DFT results

* amorphous multicomponent oxide with In, Ga and Zn cations in a mole ratio of 10:1:1, In atom (bonded to 5 O and 1 H; to 6 O without the defect; 2.31 Å from the defect) at an O vacancy holding two H (charge +2; as one H on metal and a hydroxyl; the missing O was bonded to 4 In; nearest metals In at 2.1 Å, In at 2.2 Å, In at 2.3 Å, In at 2.3 Å and In at 3.4 Å): HSE06 on r²SCAN geometries (remark: such values missed their lab check, which had only other elements; a learned potential made the glass) indium-115 quadrupolar coupling C_Q 153 MHz